Computed values

compound & space group & method & compression modulus [GPa] \\
\hline
nevskite (BiSe) & P-3m1 & r2SCAN+D4 & 33 \\
Cd5Fe6O14 & Cmc21 & r2SCAN meta-GGA & 84 \\
AlF6GaKNa & R3m & r2SCAN meta-GGA & 45 \\
indium(I) selenide & P63/mmc & r2SCAN+rVV10 & 33 \\
In2O6TiZn & R3 & r2SCAN meta-GGA & 184 \\
C32Ti31Tm & C2/m & r2SCAN meta-GGA & 257 \\
CaN2Ta & Fd-3m & r2SCAN meta-GGA & 218 \\
BiPb2RbSe4 & R3m & r2SCAN+rVV10 & 41 \\
BaCuSi2O6 & I4/mmm & r2SCAN+U & 86 \\
AsCaRb & P4/nmm & r2SCAN+rVV10 & 24 \\
Br2I2MgNa2 & Cmmm & r2SCAN+rVV10 & 19 \\
Hf4LiNaS12Sc2 & Cm & r2SCAN meta-GGA & 35 \\
Cl2CsF4RbTe & P-1 & r2SCAN meta-GGA & 10 \\
LiNiVO4 & P2/c & r2SCAN+U & 137 \\
barium aluminate & P63/mcm & r2SCAN meta-GGA & 97 \\
NiBi & Cmcm & r2SCAN meta-GGA & 97 \\
Li3Ni13O32Si2Zn14 & C2/m & r2SCAN+U & 183 \\
nitronium nitrate (dinitrogen pentoxide) & P63/mmc & r2SCAN+rVV10 & 27 \\
Cu3PS2Se2 & Fmm2 & r2SCAN meta-GGA & 79 \\
MgN3Ti2 & Immm & r2SCAN meta-GGA & 250 \\
Ru3SiZr2 & P63/mmc & DFT (PBEsol) & 216 \\
Ge3Si5Zr4 & I-4m2 & r2SCAN meta-GGA & 126 \\
Ba3HN2O2P & Pnma & r2SCAN meta-GGA & 70 \\
GaI3In & R-3 & r2SCAN+rVV10 & 10 \\